IrV$_6$Si [Pm$\bar{3}$, cubic] / revTPSS / volume per atom 13.0 Å³/atom